First-principles data

DFT-HSE06 run on Cs2CaZn2Se3S (space group No. 8) finished: bulk modulus B = 26 GPa
vdW-DF3-opt2 run on Pb2SiGeO6 (space group No. 225) finished: bulk modulus B = 188 GPa
HSE03 run on MoCo2Cu (space group No. 139) finished: bulk modulus B = 259 GPa
DFT-PBEsol run on VGeSb (space group P4/nmm) finished: bulk modulus B = 130 GPa
MACE-MPA-0 (machine-learned potential) run on CoCuAl5 (space group R3m) finished: bulk modulus B = 97 GPa
SevenNet-l3i5 (machine-learned potential) run on RbLi2AcSb2 (space group C2/m) finished: bulk modulus B = 19 GPa
PET-OMAD-S (machine-learned potential) run on Zn2Sn2PBi2Sb (space group No. 1) finished: bulk modulus B = 46 GPa
DFT-PBEsol run on Mg4Ag3Sn (space group No. 166) finished: bulk modulus B = 64 GPa
SevenNet-0 (machine-learned potential) run on Ta3In (space group No. 223) finished: bulk modulus B = 185 GPa
PET-OMAD-S (machine-learned potential) run on Be2Mg4TeSe2S3 (space group No. 8) finished: bulk modulus B = 55 GPa
PET-OMat-S (machine-learned potential) run on Y3PS2 (space group P-3m1) finished: bulk modulus B = 88 GPa
MACE-MPA-0 (machine-learned potential) run on ordered InAs0.4Sb0.6 (space group No. 12) finished: bulk modulus B = 50 GPa